crystal  symmetry  case  method  remark  result
interstitial F at the Al-terminated θ-CuAl₂(001)/N-terminated WC-type TaN(0001) coincidence interface  -  1.08 nm² of interface per solute atom, surface cell ratio 3:15, relative rotation 15°, residual TaN strain 0.1% / -3.7%  r²SCAN  not checked against measurements; an idealized interface, with no sites tried inside the TaN; it's nearly two separate defects in one place; the fracture surfaces are metastable; the host has moments that may be an artifact; the conductor would break within itself first  E_FS^seg, bulk CuAl₂ interstitial site to CuAl₂ fracture surface (negative if bound) -1.66 eV
monoclinic hafnium oxide  P2₁/c  defect pair of a substitutional tungsten impurity at the hafnium site and a hafnium vacancy, charge -1, spin 1/2, about C1 symmetry, nucleus: O with 3 Hf at 2.05 to 2.15 Å, 2.57 Å from the atom with the most spin  HSE  this charge is never the stable one  smallest-magnitude principal value of the ¹⁷O hyperfine tensor -2.47 MHz; principal component of A(¹⁷O) with the second-largest magnitude -2.85 MHz; principal component of A(¹⁷O) with the largest absolute value -35.9 MHz; core-polarization contribution to the ¹⁷O isotropic hyperfine coupling constant 9.14 MHz
post-reaction adduct of the vapor-phase protonolysis Zr(N(CH₃)₂)4 + N₂H₄ → Zr(N(CH₃)₂)3(NH₂NH) + HN(CH₃)₂  -  multiplicity = 1  ωB97M-V//ωB97X-D3(BJ)  not checked against measurements  relative enthalpy at 298 K (vs. separated reactants) -91.6 kJ/mol
indium gallium oxide (amorphous, 1 In per 2 Ga)  -  H atom (neighbours Ga at 1.54 Å (which has 4 O); nearest O at 2.34 and 2.38 Å) at an O vacancy holding one H (charge -1; as H on metal; the missing O was bonded to 1 In and 2 Ga; nearest metals Ga at 1.5 Å, In at 1.6 Å, Ga at 2.3 Å, Ga at 3.3 Å and In at 3.4 Å)  r²SCAN  such values missed their lab check, which had only other elements; a learned potential made the glass; metals trap two of the electrons, and in HSE06 such forms are almost never as stable as charge +1  ²H quadrupole coupling C_Q (eQV_zz/h) 0.073 MHz; asymmetry η_Q of the quadrupole coupling tensor 0.10
cubic La2O3  Ia-3  N on O's site  r²SCAN with HSE06 band edges  r2SCAN misplaces the host's 4f levels; a charge may not be stable; an unsure finite-size correction; the carriers may be the host's own; the host's gap may be too narrow; this method missed its lab check  (+5/+4) thermodynamic transition level above the valence band edge 0.29 eV; (+5/+4) thermodynamic transition level below the conduction band edge 4.64 eV
α-cristobalite SiO₂(101) slab bearing 4.9 single silanols (≡Si-OH) per square nanometer of surface  -  band of the O-H stretch of weakly hydrogen-bonded OH bonded to Si (3 modes per cell) at the reacting site before the step Mg-O-H* + HfCl4 → Mg-O-HfCl3* + HCl (earlier: MgCp2 binds at O-H and loses Cp as CpH, then H2O replaces the grafted group's Cp with OH, releasing CpH), cell area 1.6 nm²  GGA-PBEsol  not checked against measurements; other bonds also changed, which the equation doesn't show  absolute IR intensity A per cell (E-field perpendicular to the surface) 24 km/mol
ferroelectric lithium niobate  R3c  substitutional cadmium impurity at the niobium site  r²SCAN  -  nearest-neighbour distance d_NN of Cd (neighbour: O), charge -2 2.15 Å; Cd dopant offset from the lattice site at q = -2 0.03 Å; nearest-neighbour distance d_NN of Cd (neighbour: O), charge -3 2.16 Å; Cd dopant offset from the lattice site at q = -3 0.01 Å
indium zinc oxide (amorphous, 2 In per 1 Zn)  -  Zn atom (bonded to 4 O; to 5 O without the defect; 2.35 Å from the defect) at an O vacancy holding two H (charge 0; as two H on metals; the missing O was bonded to 1 In and 2 Zn; nearest metals Zn at 2.0 Å, In at 2.1 Å, Zn at 2.3 Å, In at 3.4 Å and In at 3.4 Å)  LAK on r²SCAN geometries  such values missed their lab check; a learned potential made the glass  ⁶⁷Zn NMR quadrupolar coupling parameter C_Q 36.5 MHz
elementary step Ru(dmpd)2* → Ru(CH₃C(CH)CHC(CH₂)CH₃)(dmpd)* + H* on NH-precovered Ru(0001) (7.5 NH/nm²)  -  1.59 nm² cell, dmpd: 2,4-dimethylpentadienyl  RPBE//rev-vdW-DF2  the layer has a lower arrangement that the search missed  E_a,app (from the gas-phase reactant) 3.30 eV
perovskite BaZrO3 with 2 Bi for Ba and 1 Ba vacancy in 8 formula units  -  lowest arrangement found, stress-free, space group P4mm, pseudocubic axes a ≤ b ≤ c  GGA-PBEsol  not checked against measurements; includes local shifts around the defects  mean polar off-centring of zirconium along the a axis 0.000 Å; polar displacement parallel to b averaged over zirconium sites 0.000 Å; mean Zr polar displacement ⟨u_c⟩ 0.121 Å
the reaction CH2ICH* → CH2CH* + I* on W(110)  -  -  optB88-vdW//rev-vdW-DF2  the same calculation in rev-vdW-DF2 missed its lab check; the saddle is mainly another motion than the bond's breaking  forward activation barrier from the adsorbed reactant 0.02 eV
the reaction Al(CH3)2ClI* → Al(CH3)ClI* + CH3* on Al/Cu-terminated θ-CuAl2(101)  -  -  harmonic transition-state theory on rev-vdW-DF2  this method missed its lab check on barriers; an earlier saddle may be higher  log10(k_f/s⁻¹) at 200 °C 4.8; log10(k_f/s⁻¹) at 300 °C 6.2; log10(k_f/s⁻¹) at 400 °C 7.2; log₁₀(k_−1/s⁻¹), reverse step, per site with θ = 1 for each reacting adsorbate, T = 300 °C 2.8
amorphous In-Ga-Zn oxide (In:Ga:Zn = 3:1:1)  -  O atom (bonded to 3 In and 1 Ga; 3.33 Å from the defect) at an O vacancy with one H 4.0 Å away (charge -1; as H on metal; the missing O was bonded to 2 In and 2 Zn; the metals nearest to the vacant site are Ga at 1.6 Å, In at 1.6 Å, Zn at 2.1 Å, Ga at 3.2 Å and Zn at 3.4 Å)  r²SCAN  such values missed their lab check; a learned potential made the glass; it may ionize in a larger cell; metals trap two of the electrons, and in HSE06 such forms are almost never as stable as charge +1  ¹⁷O quadrupolar coupling constant C_Q -2.82 MHz; asymmetry η_Q of the quadrupole coupling tensor 0.67
bimolecular gas-phase abstraction step Cl + Sn(CH₃)₄ → Sn(CH₂)(CH₃)₃ + HCl  -  -  PBE0-D3(BJ)//ωB97X-D3(BJ)  -  reaction enthalpy ΔH_r (298 K) -6.5 kJ/mol
niobium carbide (NbC)  Fm3̄m  nickel interstitial migration  r²SCAN  -  Q_B(Ni, TS) from Bader charge analysis -0.08 e; magnetic moment of Ni at the transition state 0 μ_B; V_rel (saddle point) 16.6 Å3; nearest nickel-carbon distance at the transition state 1.82 Å; nearest nickel-niobium distance at the transition state 2.13 Å
C_O+H near the a-SiO₂/a-InGaZnO₄ interface (model 2)  -  1.9 Å into the a-InGaZnO₄ from interface 1  HSE  one site in one model; its depth differs with its charge  net spin polarization N↑ − N↓ in charge state 0 1 μ_B; Hirshfeld spin population of the most spin-polarized atom, C, charge state 0 0.54 μ_B
In DB (neighbors: 2 P, 1 O) near the HfO₂/InP(001) interface (In-terminated InP)  -  0.9 Å into the InP from interface 2, the lower cation-terminated (001) face of InP against HfO2, total charge +1, reaction: In-H → bare In + H in a nearby bond  HSE  one path at one site in one model; an end point may not be fully relaxed; the path dips below its start; the products have a lower arrangement; not checked against measurements  ΔE = E_final − E_initial -0.40 eV
diamond-cubic germanium  -  defect pair of substitutional sulfur and oxygen at an interstitial site, minimum-energy configuration at every charge state  DD-r²SCAN  -  relaxation volume for q = +1, E_F at the VBM 18.1 Å3; ΔV_rel (q = +1, E_F = E_C) 25.9 Å3; lowest (most negative or least positive) strain derivative of the formation energy among defect orientations, (001) biaxial tension, charge state +1, Fermi level at the valence band maximum -121 meV/%; biaxial strain coefficient of the defect formation energy ((001) plane, tensile positive), highest value over all orientations, charge state +1, Fermi energy at the valence-band edge -102 meV/%; minimum ∂E_form/∂ε over orientations, uniaxial tension along [110] with lateral relaxation, charge state +1, Fermi level at E_v -138 meV/%; max. dE_f/dε over orientations (uniaxial stress ∥ [110], tensile ε > 0, q = +1, E_F = E_VBM) 19 meV/%
CH₂ adsorbed on Si-terminated MnP-structured RhSi(011) (b < a < c) precovered with 12.6 Si nm⁻²  -  surface cell area 1.58 nm²  rev-vdW-DF2  the search may have missed a lower arrangement of the layer  adsorbate net charge from Bader charge analysis -1.24 e; adsorption-induced work function change -0.17 eV; largest harmonic frequency of the adsorbed species 2991 cm^-1
nickel disilicide (NiSi₂)  Fm3̄m  CaF2 prototype, tensile axis ∥ [110], all other σ_ij = 0  r²SCAN  -  lateral strain ε_lat normal to the plane containing the load axis and [001] at 1% longitudinal tensile strain 0.1 %; lateral strain ε_lat normal to the plane containing the load axis and [001] at 2.5% longitudinal tensile strain 0.3 %; lateral strain ε_lat normal to the plane containing the load axis and [001] at 5% longitudinal tensile strain 0.1 %; lateral strain ε_lat normal to the plane containing the load axis and [001] at 7.5% longitudinal tensile strain -0.2 %; lateral strain ε_lat normal to the plane containing the load axis and [001] at 10% longitudinal tensile strain -0.6 %; lateral strain ε_lat normal to the plane containing the load axis and [001] at 12.5% longitudinal tensile strain -0.9 %
parallel bilayer of MgBr2 midway between AbC AbC and AbC BcA stacking  -  stacking sequence read from the bottom up, capital letters denote anions  r²SCAN+rVV10  not checked against measurements  ΔE relative to AbC AbC stacking 11.22 meV per unit cell; distance from the top atomic plane of the lower layer to the bottom atomic plane of the upper layer 3.413 Å
Al on the Si site at the (111) twin boundary in MnP-type NiSi  -  Γ = 1/1.14 atoms/nm²  RPBE  not checked against measurements; the cut leaves faces that lie above the crystal's plain ones  Δ(2γ_int) per solute atom in the Rice-Wang model, solute in the as-cleaved position (negative = embrittling) -0.04 eV
wurtzite gallium nitride  P6₃mc  defect pair of a substitutional iron impurity at the gallium site and a substitutional tin impurity at the gallium site, net spin moment: 5 μB for charge +1, 4 μB for charge 0, metastable defect configuration for charge 0  DD-r²SCAN  such values missed their lab check  spectral width of the emission at T = 0 K (h⁺ capture, initial q = 0) 0.47 eV
atomic N adsorbed on Al-terminated NiAl(100)  -  -  optB88-vdW//rev-vdW-DF2  the same calculation in rev-vdW-DF2 missed its lab check  E_form using NH₃ gas and H₂ gas as references -0.80 eV